{"compound": "[Pd(SO₄)(H₂O)₃] in water", "system": "square planar, singlet, ligand bound by 1 sulfuryl O; ligand, in any protonation state: sulfate", "method": "B3LYP-D4/C-PCM with 12 explicit outer waters", "mean bond length from Pd to the ligand's sulfuryl O [Å]": 2.028, "average Pd–OH₂ bond length [angstrom]": 2.042, "total number of HBs donated to the outer solvating waters": 5, "number of hydrogen bonds accepted from outer-sphere water molecules": 6}
{"compound": "pristine RuAl (110) facet", "system": "O atom (in C6H15O3Si; bonded to C and Si, and to Al of the surface) of reacted Si(OEt)4 (split into C6H15O3Si (on Al and Ru) and C2H5O (on Al and Ru)), coverage = 1.00/nm2", "method": "RPBE ΔSCF on r²SCAN+rVV10 geometries", "remark": "its lab check passed, but had no case like this; other products may be lower", "O 1s binding energy (referenced to the Fermi level, calibrated to one measured line) [eV]": 532.29}